Calculated properties

| Crystal | Case | Functional | Remark | Result |
|---|---|---|---|---|
| bare RuAl(110) | O atom (bonded to H, and to Al and 2 Ru of the surface) of intact adsorbed OH, coverage 1.00 per nm² | RPBE ΔSCF on r²SCAN+rVV10 geometries | its lab check passed, but had no case like this | core-level O 1s binding energy (from the Fermi level, calibrated to one measured line) 532.12 eV |
| RhF$_{3}$ on the (111) surface of rhodium | - | rev-vdW-DF2 | some starts fell apart, so it may be short-lived | shortest bond from adsorbate Rh to surface Rh 2.46 Å; shortest bond from adsorbate F to surface Rh 2.09 Å; longest Rh-F bond length within the adsorbate 2.02 Å |
| clean CoSi$_{2}$(111) surface with Si–Co–Si trilayer termination | O atom (bonded to N, and to Si of the surface) of intact adsorbed NO, coverage 0.91 per nm² | PBEsol ΔSCF on r²SCAN+rVV10 geometries | its lab check passed, but had no case like this | core-level O 1s binding energy (from the Fermi level, calibrated to one measured line) 531.35 eV |
| the gas-phase protolysis Rh(CH2CHCH2)3 + HCl → Rh(CH2CHCH2)2Cl + CH3CHCH2 | - | ωB97X-D3(BJ) | - | reaction entropy at 298 K and 1 bar 57.3 J/(mol K); zero-point contribution to the reaction enthalpy 6.7 kJ/mol |